Simulation summary

Q: What does HSE06//r²SCAN+rVV10 give for mixed H/Cl-terminated Si(100)-(2×1), made from the one-H-per-dimer-atom surface by replacing 0.8 H per nm² with Cl (1.18 nm² surface cell) (remark: r2SCAN+rVV10 missed its lab check on level shifts)?
A: The VBM position of the slab on the absolute vacuum scale is -5.68 eV and the LUMO energy of the slab with respect to the vacuum level is -3.82 eV.

Task: estimate the HSE06//r²SCAN+rVV10 result for initially bare ZrO2(-111) (monoclinic phase), 1.5 O/nm² exchanged, 2 F in for every O out (1.33 nm² surface cell).
Answer: VBM position of the slab on the absolute vacuum scale -7.68 eV and LUMO energy of the slab with respect to the vacuum level -2.49 eV

Task: estimate the r²SCAN+rVV10 result for the etch step (*N)2(*NH)SiF + HCl(g) → (*N)(*NH)SiClF + *NH (HCl breaking the Si-N back bond (to *N)) on β-phase Si3N4 (0001) surface functionalized with OH at 6.0 groups/nm² and NH at 6.0 groups/nm² (1.50 nm² surface cell) (remark: one edge is a state of the slab's back; the surface is metastable, as it has a lower form).
Answer: slab HOMO energy vs. vacuum before the reaction step -6.56 eV and slab conduction band minimum (CBM) including surface states, relative to vacuum, before reaction -1.94 eV

Q: What does r²SCAN+rVV10 give for the etch step (*O)3Si(NH2) + HF(g) + NH3(g) → (*O)2SiF(NH2) + *OH + NH3(g) (HF breaking the Si-O back bond, with NH3 as the proton's relay) on α-cristobalite SiO2(101) with 4.9 NH2 per nm² (1.63 nm² surface cell) (remark: the surface is metastable, as it has a lower form)?
A: The slab HOMO energy vs. vacuum before the reaction step is -5.93 eV, the slab conduction band minimum (CBM) including surface states, relative to vacuum, before reaction is -0.50 eV, the E_HOMO of the reacted slab (E_vac = 0, any gas product removed) is -5.93 eV and the vacuum-referenced energy of the slab's lowest unoccupied state after reaction and desorption of any volatile product is -0.69 eV.

Q: What does r²SCAN+rVV10 give for a neutral N atom on Si's site in 4H-SiC(0001) with hydrogen surface termination (0.98 nm² supercell) (remark: includes a rearrangement of the surface; its k-points omit Γ, so the gap may be too wide; the dopant has lost some of that site's bonds)?
A: The highest occupied level of the slab (with N in the fifth atomic layer, relative to vacuum) is -5.14 eV and the lowest unoccupied level of the slab (with N in the fifth atomic layer, relative to vacuum) is -4.02 eV.

Q: What does r²SCAN+rVV10 give for the etch step (*Ge)2(*GeH)GeH + HF(g) → (*Ge)2GeHF + *GeH2 (HF breaking the Ge-Ge dimer bond) on H-terminated Ge(100)-(2×1) (one H per dimer atom) (1.28 nm² surface cell) (remark: its k-points omit Γ, so the gap may be too wide)?
A: The slab HOMO energy vs. vacuum before the reaction step is -4.92 eV and the slab conduction band minimum (CBM) including surface states, relative to vacuum, before reaction is -3.54 eV.

Q: What does r²SCAN+rVV10 give for the etch step HF(g) → F (on 1 Ga) + H (on 1 O) (HF splitting its H-F bond, starting over Ga and O) on unpassivated β-Ga2O3 (010) surface (1.37 nm² surface cell) (remark: the surface is metastable, as it has a lower form)?
A: The slab HOMO energy vs. vacuum before the reaction step is -6.44 eV, the slab conduction band minimum (CBM) including surface states, relative to vacuum, before reaction is -4.57 eV and the outward dipole moment of the cell with the products adsorbed, relative to the unreacted surface is -0.15 e Å.

Q: What does r²SCAN+rVV10 give for the etch step F2(g) → F (on the site's neighbour H) + F (on the site's own Si), with the surface's Si-H parted, which frees HF (the first reaction of F2 near the Si-C back bond of (*C)3SiH) on 4H-SiC(0001) with a monolayer of H (one on each outermost Si atom) (0.98 nm² surface cell) (remark: on the hexagonally stacked one of this polytype's two terraces)?
A: The slab HOMO energy vs. vacuum before the reaction step is -6.13 eV, the slab conduction band minimum (CBM) including surface states, relative to vacuum, before reaction is -3.29 eV and the outward dipole moment of the cell with the products adsorbed, relative to the unreacted surface is -0.38 e Å.